We ran PET-MAD corrected by r²SCAN, by classical dynamics on Rb3Cu8S6 (C2/m) and found that its Arrhenius barrier E_act for Cu diffusion in the ideal crystal, by MD with a DFT-corrected force field is 0.64 eV.
We ran PET-MAD corrected by rev-vdW-DF2, by classical dynamics on K2CuRhCl6 (R-3) (element: Cu, temperature: 600, vacancies: 0) and found that its Arrhenius barrier E_act for Cu diffusion in the ideal crystal, by MD with a DFT-corrected force field is 0.47 eV.